{"formula": "monoclinic In1 Pt2 Sr2", "sg": "C2/c, #15", "case": "r2SCAN structure, axes b < c < a", "xc": "HSE06 + Boltzmann transport with a constant relaxation time", "remark": "the same calculation in r2SCAN missed its lab check on Hall coefficients for a constant mean free path; a component's sign depends on the scattering that is assumed", "orientation-averaged normal Hall coefficient at 295 K (low field, negative for n-type conduction) [×10⁻¹⁰ m³/C]": -9.06}
{"formula": "Cu3Au-type Pd3Sn", "case": "r2SCAN structure", "xc": "r²SCAN + Boltzmann transport with a constant mean free path", "remark": "this method missed its lab check", "ordinary R_H (295 K, B → 0) [×10⁻¹⁰ m³/C]": 45.7}
{"formula": "monoclinic Bi7 Cu4 S12", "sg": "C2/m, #12", "case": "r2SCAN structure, axes b < c < a", "xc": "r²SCAN + Boltzmann transport with a constant mean free path", "remark": "this method missed its lab check; a component's sign depends on the scattering that is assumed; so anisotropic that a polycrystal's value can lie far from the mean", "orientation-averaged normal Hall coefficient at 295 K (low field, negative for n-type conduction) [×10⁻¹⁰ m³/C]": -75.6}
{"formula": "CaRhSn2", "sg": "Cmcm", "case": "r2SCAN structure, axes a < c < b", "xc": "r²SCAN with spin–orbit coupling + Boltzmann transport with a constant relaxation time", "remark": "the same calculation in r2SCAN missed its lab check on Hall coefficients for a constant mean free path; a component's sign depends on the scattering that is assumed", "295 K ordinary Hall coeff. (low field, B along a, − for electrons, + for holes) [×10⁻¹⁰ m³/C]": 1.97, "ordinary Hall effect (OHE) coefficient in a weak b-axis magnetic field at 295 K (negative for electrons) [×10⁻¹⁰ m³/C]": 5.67, "normal Hall coefficient at 295 K in a weak magnetic field parallel to c (negative for n-type conduction) [×10⁻¹⁰ m³/C]": 3.65, "orientation-averaged normal Hall coefficient at 295 K (low field, negative for n-type conduction) [×10⁻¹⁰ m³/C]": 3.76}
{"formula": "orthorhombic Ga2 Zr1", "sg": "Cmmm, #65", "case": "r2SCAN structure, axes a < c < b", "xc": "r²SCAN with spin–orbit coupling + Boltzmann transport with a constant relaxation time", "remark": "the same calculation in r2SCAN missed its lab check on Hall coefficients for a constant mean free path; a component's sign depends on the scattering that is assumed", "295 K ordinary Hall coeff. (low field, B along a, − for electrons, + for holes) [×10⁻¹⁰ m³/C]": -3.57, "ordinary Hall effect (OHE) coefficient in a weak b-axis magnetic field at 295 K (negative for electrons) [×10⁻¹⁰ m³/C]": 2.54, "normal Hall coefficient at 295 K in a weak magnetic field parallel to c (negative for n-type conduction) [×10⁻¹⁰ m³/C]": 2.70, "orientation-averaged normal Hall coefficient at 295 K (low field, negative for n-type conduction) [×10⁻¹⁰ m³/C]": 0.557}
{"formula": "cubic Pt1 Si1 Sr1", "sg": "P213, #198", "case": "r2SCAN structure", "xc": "PBEsol + Boltzmann transport with a constant relaxation time", "remark": "the same calculation in r2SCAN missed its lab check on Hall coefficients for a constant mean free path", "ordinary R_H (295 K, B → 0) [×10⁻¹⁰ m³/C]": 11.5}
{"formula": "trigonal Ge1 I1 La1", "sg": "P-3m1, #164", "case": "r2SCAN structure", "xc": "r²SCAN with spin–orbit coupling + Boltzmann transport with a constant mean free path", "remark": "the same calculation in r2SCAN missed its lab check; without dispersion, so weakly bound layers or chains may lie too far apart; so anisotropic that a polycrystal's value can lie far from the mean; numerically unsure, as it hardly conducts in one direction", "295 K ordinary Hall coeff. (low field, B along a, − for electrons, + for holes) [×10⁻¹⁰ m³/C]": -32.2, "normal Hall coefficient at 295 K in a weak magnetic field parallel to c (negative for n-type conduction) [×10⁻¹⁰ m³/C]": -16.6, "orientation-averaged normal Hall coefficient at 295 K (low field, negative for n-type conduction) [×10⁻¹⁰ m³/C]": -27.0}
{"formula": "cubic In3 Mg1", "sg": "Pm-3m, #221", "xc": "r²SCAN + Boltzmann transport with electron-phonon scattering", "remark": "this method missed its lab check on Hall coefficients for a constant mean free path; may not be converged; the functionals disagree on the Hall coefficient's sign", "ordinary R_H (295 K, B → 0) [×10⁻¹⁰ m³/C]": 0.088, "Hall mobility limited by electron-phonon scattering at T = 295 K [cm2/V·s]": 1.1}
{"formula": "hexagonal B1 Na1 Pt3", "sg": "P6/mmm, #191", "case": "r2SCAN structure", "xc": "r²SCAN + Boltzmann transport with a constant mean free path", "remark": "this method missed its lab check; a component's sign depends on the scattering that is assumed; the bands' parts of the mean Hall coefficient nearly cancel, so unequal scattering could change even its sign", "295 K ordinary Hall coeff. (low field, B along a, − for electrons, + for holes) [×10⁻¹⁰ m³/C]": -1.54, "normal Hall coefficient at 295 K in a weak magnetic field parallel to c (negative for n-type conduction) [×10⁻¹⁰ m³/C]": 1.81, "orientation-averaged normal Hall coefficient at 295 K (low field, negative for n-type conduction) [×10⁻¹⁰ m³/C]": -0.422}
{"formula": "LuIrSn", "sg": "P-62m", "case": "r2SCAN structure", "xc": "HSE06 + Boltzmann transport with a constant relaxation time", "remark": "the same calculation in r2SCAN missed its lab check on Hall coefficients for a constant mean free path; a component's sign depends on the scattering that is assumed; so anisotropic that a polycrystal's value can lie far from the mean", "295 K ordinary Hall coeff. (low field, B along a, − for electrons, + for holes) [×10⁻¹⁰ m³/C]": 0.958, "normal Hall coefficient at 295 K in a weak magnetic field parallel to c (negative for n-type conduction) [×10⁻¹⁰ m³/C]": 15.3, "orientation-averaged normal Hall coefficient at 295 K (low field, negative for n-type conduction) [×10⁻¹⁰ m³/C]": 5.74}
{"formula": "monoclinic La1 Ru1 Si2", "sg": "P21/m, #11", "case": "r2SCAN structure, axes b < a < c", "xc": "PBEsol + Boltzmann transport with a constant relaxation time", "remark": "the same calculation in r2SCAN missed its lab check on Hall coefficients for a constant mean free path; a component's sign depends on the scattering that is assumed", "orientation-averaged normal Hall coefficient at 295 K (low field, negative for n-type conduction) [×10⁻¹⁰ m³/C]": 1.37}
{"formula": "monoclinic Co2 Ga7 Mg3", "sg": "C2/c, #15", "case": "r2SCAN structure, axes a < c < b", "xc": "LAK + Boltzmann transport with a constant relaxation time", "remark": "the same calculation in r2SCAN missed its lab check on Hall coefficients for a constant mean free path; so anisotropic that a polycrystal's value can lie far from the mean", "orientation-averaged normal Hall coefficient at 295 K (low field, negative for n-type conduction) [×10⁻¹⁰ m³/C]": 3.12}
{"formula": "Rh3Ga5", "sg": "P-1", "case": "r2SCAN structure, axes a < b < c", "xc": "PBEsol + Boltzmann transport with a constant mean free path", "remark": "the same calculation in r2SCAN missed its lab check; a component's sign depends on the scattering that is assumed", "orientation-averaged normal Hall coefficient at 295 K (low field, negative for n-type conduction) [×10⁻¹⁰ m³/C]": 0.433}
{"formula": "hexagonal Ba1 Ge3", "sg": "P63/mmc, #194", "case": "r2SCAN structure", "xc": "LAK + Boltzmann transport with a constant relaxation time", "remark": "the same calculation in r2SCAN missed its lab check on Hall coefficients for a constant mean free path; so anisotropic that a polycrystal's value can lie far from the mean", "295 K ordinary Hall coeff. (low field, B along a, − for electrons, + for holes) [×10⁻¹⁰ m³/C]": -0.572, "normal Hall coefficient at 295 K in a weak magnetic field parallel to c (negative for n-type conduction) [×10⁻¹⁰ m³/C]": -23.7, "orientation-averaged normal Hall coefficient at 295 K (low field, negative for n-type conduction) [×10⁻¹⁰ m³/C]": -8.27}
{"formula": "hexagonal S2 Sn1 Ta1", "sg": "P63/mmc, #194", "case": "r2SCAN structure", "xc": "PBEsol + Boltzmann transport with a constant mean free path", "remark": "the same calculation in r2SCAN missed its lab check; may not be converged; so anisotropic that a polycrystal's value can lie far from the mean", "295 K ordinary Hall coeff. (low field, B along a, − for electrons, + for holes) [×10⁻¹⁰ m³/C]": 8.79, "normal Hall coefficient at 295 K in a weak magnetic field parallel to c (negative for n-type conduction) [×10⁻¹⁰ m³/C]": 4.45, "orientation-averaged normal Hall coefficient at 295 K (low field, negative for n-type conduction) [×10⁻¹⁰ m³/C]": 7.34}
{"formula": "tetragonal Ga1 P1 Pd5", "sg": "P4/mmm, #123", "case": "r2SCAN structure", "xc": "HSE06 + Boltzmann transport with a constant mean free path", "remark": "the same calculation in r2SCAN missed its lab check; the lattice has imaginary phonons at 295 K in one or more functionals; the mean Hall coefficient's sign depends on the scattering that is assumed", "295 K ordinary Hall coeff. (low field, B along a, − for electrons, + for holes) [×10⁻¹⁰ m³/C]": -2.71, "normal Hall coefficient at 295 K in a weak magnetic field parallel to c (negative for n-type conduction) [×10⁻¹⁰ m³/C]": -2.54, "orientation-averaged normal Hall coefficient at 295 K (low field, negative for n-type conduction) [×10⁻¹⁰ m³/C]": -2.65}
{"formula": "orthorhombic Au1 Ba1", "sg": "Pnma, #62", "case": "r2SCAN structure, axes b < c < a", "xc": "r²SCAN + Boltzmann transport with a constant mean free path", "remark": "this method missed its lab check; the mean Hall coefficient's sign depends on the scattering that is assumed; the bands' parts of the mean Hall coefficient nearly cancel, so unequal scattering could change even its sign", "295 K ordinary Hall coeff. (low field, B along a, − for electrons, + for holes) [×10⁻¹⁰ m³/C]": -2.68, "ordinary Hall effect (OHE) coefficient in a weak b-axis magnetic field at 295 K (negative for electrons) [×10⁻¹⁰ m³/C]": -4.44, "normal Hall coefficient at 295 K in a weak magnetic field parallel to c (negative for n-type conduction) [×10⁻¹⁰ m³/C]": 1.44, "orientation-averaged normal Hall coefficient at 295 K (low field, negative for n-type conduction) [×10⁻¹⁰ m³/C]": -1.89}
{"formula": "orthorhombic C1 Ge1 V3", "sg": "Cmcm, #63", "case": "r2SCAN structure, axes a < c < b", "xc": "r²SCAN + Boltzmann transport with a constant relaxation time", "remark": "this method missed its lab check on Hall coefficients for a constant mean free path; so anisotropic that a polycrystal's value can lie far from the mean", "295 K ordinary Hall coeff. (low field, B along a, − for electrons, + for holes) [×10⁻¹⁰ m³/C]": -1.77, "ordinary Hall effect (OHE) coefficient in a weak b-axis magnetic field at 295 K (negative for electrons) [×10⁻¹⁰ m³/C]": -0.543, "normal Hall coefficient at 295 K in a weak magnetic field parallel to c (negative for n-type conduction) [×10⁻¹⁰ m³/C]": -7.69, "orientation-averaged normal Hall coefficient at 295 K (low field, negative for n-type conduction) [×10⁻¹⁰ m³/C]": -3.34}
{"formula": "L11 PtCu", "sg": "R-3m, #166", "case": "r2SCAN structure", "xc": "LAK + Boltzmann transport with a constant relaxation time", "remark": "the same calculation in r2SCAN missed its lab check on Hall coefficients for a constant mean free path; the mean Hall coefficient's sign depends on the scattering that is assumed; so anisotropic that a polycrystal's value can lie far from the mean", "295 K ordinary Hall coeff. (low field, B along a, − for electrons, + for holes) [×10⁻¹⁰ m³/C]": 0.003, "normal Hall coefficient at 295 K in a weak magnetic field parallel to c (negative for n-type conduction) [×10⁻¹⁰ m³/C]": 1.38, "orientation-averaged normal Hall coefficient at 295 K (low field, negative for n-type conduction) [×10⁻¹⁰ m³/C]": 0.463}
{"formula": "tetragonal Ge2 Ni2 Y1", "sg": "I4/mmm, #139", "case": "r2SCAN structure", "xc": "PBEsol + Boltzmann transport with a constant relaxation time", "remark": "the same calculation in r2SCAN missed its lab check on Hall coefficients for a constant mean free path", "295 K ordinary Hall coeff. (low field, B along a, − for electrons, + for holes) [×10⁻¹⁰ m³/C]": 2.04, "normal Hall coefficient at 295 K in a weak magnetic field parallel to c (negative for n-type conduction) [×10⁻¹⁰ m³/C]": -1.13, "orientation-averaged normal Hall coefficient at 295 K (low field, negative for n-type conduction) [×10⁻¹⁰ m³/C]": 0.979}
{"formula": "tetragonal Cu2 Si2 Sr1", "sg": "I4/mmm, #139", "case": "r2SCAN structure", "xc": "r²SCAN with spin–orbit coupling + Boltzmann transport with a constant mean free path", "remark": "the same calculation in r2SCAN missed its lab check", "295 K ordinary Hall coeff. (low field, B along a, − for electrons, + for holes) [×10⁻¹⁰ m³/C]": 0.592, "normal Hall coefficient at 295 K in a weak magnetic field parallel to c (negative for n-type conduction) [×10⁻¹⁰ m³/C]": -0.167, "orientation-averaged normal Hall coefficient at 295 K (low field, negative for n-type conduction) [×10⁻¹⁰ m³/C]": 0.339}
{"formula": "orthorhombic Mg1 Pd2", "sg": "Pnma, #62", "case": "r2SCAN structure, axes b < a < c", "xc": "r²SCAN + Boltzmann transport with a constant mean free path", "remark": "this method missed its lab check; so anisotropic that a polycrystal's value can lie far from the mean", "295 K ordinary Hall coeff. (low field, B along a, − for electrons, + for holes) [×10⁻¹⁰ m³/C]": -5.59, "ordinary Hall effect (OHE) coefficient in a weak b-axis magnetic field at 295 K (negative for electrons) [×10⁻¹⁰ m³/C]": -2.00, "normal Hall coefficient at 295 K in a weak magnetic field parallel to c (negative for n-type conduction) [×10⁻¹⁰ m³/C]": -1.99, "orientation-averaged normal Hall coefficient at 295 K (low field, negative for n-type conduction) [×10⁻¹⁰ m³/C]": -3.19}
{"formula": "rhombohedral C1 Cl1 La2", "sg": "R-3m, #166", "xc": "PBEsol + Boltzmann transport with electron-phonon scattering", "remark": "the same calculation in r2SCAN missed its lab check on Hall coefficients for a constant mean free path; so anisotropic that a polycrystal's value can lie far from the mean", "295 K ordinary Hall coeff. (low field, B along a, − for electrons, + for holes) [×10⁻¹⁰ m³/C]": -4.35, "normal Hall coefficient at 295 K in a weak magnetic field parallel to c (negative for n-type conduction) [×10⁻¹⁰ m³/C]": -4.24, "orientation-averaged normal Hall coefficient at 295 K (low field, negative for n-type conduction) [×10⁻¹⁰ m³/C]": -4.32, "phonon-limited μ_H at 295 K (from directional averages) [cm2/V·s]": 12}
{"formula": "m-TaS3", "case": "r2SCAN structure, axes b < a < c", "xc": "r²SCAN + Boltzmann transport with a constant relaxation time", "remark": "this method missed its lab check on Hall coefficients for a constant mean free path; without dispersion, so weakly bound layers or chains may lie too far apart; a component's sign depends on the scattering that is assumed; so anisotropic that a polycrystal's value can lie far from the mean; numerically unsure, as it hardly conducts in one direction", "orientation-averaged normal Hall coefficient at 295 K (low field, negative for n-type conduction) [×10⁻¹⁰ m³/C]": -20.9}